Simulation summary

Calculations on the Zn-Au-Sn compound ZnAu2Sn [#225] (on the lattice of MgAu2Sn) with r2SCAN+rVV10 yield a near-Fermi-level density of states (DOS, window half-width ≈ 0.2 eV) of 0.375 states/eV per atom and a mean Fermi speed of 12.03 10⁵ m/s.
Calculations on the platinum cobalt oxide PtCoO2 [#166] (-1.5% biaxial strain in the (10-10) plane) with r2SCAN (remark: doubtful: the average over energy may be far from the value at the Fermi level itself, and can even change the other way) yield a near-Fermi-level density of states (DOS, window half-width ≈ 0.2 eV) of 0.098 states/eV per atom.
Calculations on the lanthanum iron germanide LaFeGe3 [#107] with mBEEF yield a near-Fermi-level density of states (DOS, window half-width ≈ 0.2 eV) of 0.457 states/eV per atom.
Calculations on the La-Sc-Ru compound LaScRu [#129] with MS-B86bl yield a near-Fermi-level density of states (DOS, window half-width ≈ 0.2 eV) of 0.767 states/eV per atom.
Calculations on the rhodium iridium antimonide Rh2IrSb [#139] with r2SCAN yield a near-Fermi-level density of states (DOS, window half-width ≈ 0.2 eV) of 1.326 states/eV per atom and a mean Fermi speed of 2.505 10⁵ m/s.
Calculations on the rubidium cobalt phosphide RbCo2P2 [#139] (on the lattice of CsCo2P2) with HSE06 yield a near-Fermi-level density of states (DOS, window half-width ≈ 0.2 eV) of 0.219 states/eV per atom.
Calculations on Ti2CSi [#31] with MS1 yield a near-Fermi-level density of states (DOS, window half-width ≈ 0.2 eV) of 0.348 states/eV per atom.
With PBEsol, we obtain for TaNbCSn [#164] a near-Fermi-level density of states (DOS, window half-width ≈ 0.2 eV) of 0.412 states/eV per atom, an arithmetic mean of the Voigt and Reuss shear moduli of 91.30 GPa, an aggregate Young's modulus Y (VRH) of 235.0 GPa, a single-crystal elastic constant C11 of 286.3 GPa, a single-crystal elastic constant C12 of 109.3 GPa and a single-crystal elastic constant C13 of 145.1 GPa.